Simulation summary

Task: estimate the HSE result for Li2Cs2SSe [P4mm, tetragonal].
Answer: computed energy band gap 3.50 eV

Task: estimate the r²SCAN result for Sc6N3S2O [C2/m, monoclinic].
Answer: formation enthalpy -2.28 eV atom⁻¹

Task: estimate the PET-OMAD-S (machine-learned potential) result for Rh10ScZr [C2/m, monoclinic].
Answer: lowest optical phonon frequency at Γ (imaginary shown as negative) 92.01 1/cm

Task: estimate the r²SCAN+D3(BJ) result for PtZrHfS6 [P3m1, trigonal] (+2.25% (0001) biaxial strain) (remark: without LO-TO splitting).
Answer: highest optical phonon frequency at Γ 343 1/cm